r²SCAN predicts that Ir3 O14 Pb4 Pt1 (C2/m, #12) has a magnetic moment per atom of 0.0 μB/atom.

r2SCAN+U gives Ca1 Mg1 Mn1 O4 (Pmc21, #26) an enthalpy of formation of -2.7 eV atom⁻¹.

r²SCAN predicts that Al1 N9 W6 (P63/mcm, #193) has an enthalpy of formation of -0.6 eV atom⁻¹.

a learned potential, on a structure that the potential relaxed and DFT didn't predicts that Fe1 Ge1 Nb1 (F-43m, #216) has a volume of the MLFF-optimized structure without DFT optimization of 15.71 Å3/atom, an E_f (MLIP energy and geometry, not DFT-relaxed) of -0.162 eV atom⁻¹ and a MLIP energy above competing phases (MLIP-relaxed structure, no DFT relaxation) of 198 meV atom⁻¹.

r²SCAN predicts that B1 N3 Zn3 (P63/mmc, #194) has a magnetic moment per atom of 0.0 μB/atom.

HSE gives beta-Li3AsO4 a calculated E_g (direct) of 6.69 eV.

r²SCAN gives the (001) O6 Th1 Zr2 surface (P-1, #2) a γ_surf of 0.8 J/m².

r²SCAN gives O4 Tl3 V1 (I-42m, #121) a volumetric mass density of 7.21 g/cm3, an E_hull (compound itself excluded from the hull) of 90 meV atom⁻¹ and an atomization energy per atom of 4.37 eV atom⁻¹.

r²SCAN predicts that the (111) Bi2 O7 Pt2 surface (Fd-3m, #227) (remark: may be polar) has a γ_surf of 1.2 J/m².

r²SCAN predicts that Cs1 Rb1 S4 Sm1 Y1 (Pmma, #51) (remark: 4f moments left out) has a magnetic moment per atom of 0.0 μB/atom.

HSE predicts that Bi5 Nb3 O16 (P2, #3) has a calculated band gap of 2.8 eV.

r²SCAN gives O5 Pt1 Rb2 Te1 (P21/m, #11) a volumetric mass density of 5.52 g/cm3, an E_hull (compound itself excluded from the hull) of 52 meV atom⁻¹ and an atomization energy per atom of 3.87 eV atom⁻¹.

HSE predicts that Li2 Mg2 Se6 Si3 Te3 (P1, #1) has a calculated E_g (direct) of 2.33 eV and a calculated band-gap energy (incl. SOC) of 2.14 eV.

r2SCAN+rVV10 gives I2 Li4 Mg1 Si1 Te4 (C222, #21) an enthalpy of formation of -0.9 eV atom⁻¹.

r2SCAN+U+rVV10 predicts that F6 Ni1 Pb2 (P-3m1, #164) has a magnetic moment per atom of 0.0 μB/atom.

r²SCAN predicts that the (111) B2 Cd4 Hg1 O10 Pb1 surface (Pnma, #62) has a γ_surf of 0.9 J/m².

HSE06+D3 gives Nd1 Se2 Tl1 (R-3m, #166) (remark: 4f levels left out) a calculated E_g (direct) of 2.39 eV and a calculated band-gap energy (incl. SOC) of 1.42 eV.

r²SCAN gives Fe4 Si3 Ti1 (Im-3m, #229) a V/N of 11 Å3/atom.

r2SCAN+rVV10 gives Mg4Sc3Sb2N9 (C2/m) a V/N of 11 Å3/atom.

r2SCAN+rVV10 gives the (211) F20 O4 Si1 Te4 surface (I-4, #82) a γ_surf of 0.1 J/m².

r2SCAN+D4 predicts that Nb2 S4 Sb3 (P21/m, #11) has a volumetric mass density of 5.42 g/cm3, an E_hull (compound itself excluded from the hull) of 43 meV atom⁻¹ and a D(E_F) of 0.29 per eV per atom.

r2SCAN+rVV10 predicts that Cs1 Hf1 N4 Re1 (P-3, #147) has a bulk elastic modulus of 36 GPa.

r2SCAN+rVV10 gives B8 Bi1 Pb1 Sc5 (P3m1, #156) (without spin polarization) an enthalpy of formation of -0.8 eV atom⁻¹.

HSE gives the point defect V_S[0] in Al2 Ge1 S1 (I-42d, #122) a net moment change per monovacancy (ΔM_vac) of 0.00 μB.

r2SCAN+rVV10 gives the (100) Cr2 Hf1 O8 surface (Cmcm, #63) an E_vac − E_VBM (semilocal DFT) of 7.78 eV and a χ (semilocal DFT) of 6.69 eV.

r²SCAN gives La5Pb3O (I4/mcm) an enthalpy of formation of -1.4 eV atom⁻¹.

r2SCAN+rVV10 predicts that Hf7 N8 (R-3m, #166) has a bulk elastic modulus of 249 GPa.

r2SCAN+rVV10 predicts that Ag1 Cs1 Hg2 Si2 Te6 (P-1, #2) has a calculated E_g (direct) of 1.14 eV.

r²SCAN gives Mo3 N4 (R-3m, #166) a volumetric mass density of 8.38 g/cm3, an atomization energy per atom of 5.60 eV atom⁻¹ and a D(E_F) of 0.243 per eV per atom.

HSE predicts that YBi3O6 (R-3) has a calculated E_g (direct) of 3.72 eV, a calculated band-gap energy (incl. SOC) of 3.40 eV, a volumetric mass density of 7.68 g/cm3 and an E_hull (compound itself excluded from the hull) of 84 meV atom⁻¹.

a learned potential, on a structure that the potential relaxed and DFT didn't predicts that Be1 Ir16 O48 Y7 (Cm, #8) has a volume of the MLFF-optimized structure without DFT optimization of 12.14 Å3/atom, an E_f (MLIP energy and geometry, not DFT-relaxed) of -1.534 eV atom⁻¹ and a MLIP energy above competing phases (MLIP-relaxed structure, no DFT relaxation) of 142 meV atom⁻¹.

r2SCAN+rVV10 predicts that PbBiGaHf2Ti3O16 (P-1) has a magnetic moment per atom of 0.0 μB/atom.